Simulation summary

CaRhIr2B2 [Cmmm], 193Ir Mössbauer spectrum by r²SCAN => quadrupole splitting (Ir) 1.38 mm/s, field gradient Vzz (Ir) 7.93 ×10²¹ V/m², field gradient's asymmetry (Ir) 0.89
Ba$_6$AuP [P$\bar{3}$1c, #163], 197Au Mössbauer resonance by r²SCAN => quadrupole splitting (Au) -0.14 mm/s, field gradient Vzz (Au) -1.33 ×10²¹ V/m², field gradient's asymmetry (Au) 0.00
Sc$_4$Cu$_3$Au$_2$ [C2/m, #12], 197Au Mössbauer resonance by r²SCAN => quadrupole splitting (Au) 1.00 mm/s, field gradient Vzz (Au) 9.27 ×10²¹ V/m², field gradient's asymmetry (Au) 0.33
NbIrAuZn [P4mm, #99], 193Ir Mössbauer resonance by r²SCAN => quadrupole splitting (Ir) 1.51 mm/s, field gradient Vzz (Ir) 9.78 ×10²¹ V/m², field gradient's asymmetry (Ir) 0.00
YMnIrSi2 [I-4m2], 193Ir Mössbauer spectrum by r²SCAN => quadrupole splitting (Ir) 0.37 mm/s, field gradient Vzz (Ir) 2.40 ×10²¹ V/m², field gradient's asymmetry (Ir) 0.24
KSr$_3$IrO$_6$ [R$\bar{3}$c, #167], 193Ir Mössbauer resonance by r²SCAN => quadrupole splitting (Ir) -5.71 mm/s, field gradient Vzz (Ir) -37.0 ×10²¹ V/m², field gradient's asymmetry (Ir) 0.00
Ir$_2$AuGa$_2$ [P4/mbm, #127], 193Ir Mössbauer resonance by r²SCAN => quadrupole splitting (Ir) -1.83 mm/s, field gradient Vzz (Ir) -10.8 ×10²¹ V/m², field gradient's asymmetry (Ir) 0.79
CuIrS2 [R-3m], 193Ir Mössbauer spectrum by r²SCAN => quadrupole splitting (Ir) 2.12 mm/s, field gradient Vzz (Ir) 13.8 ×10²¹ V/m², field gradient's asymmetry (Ir) 0.00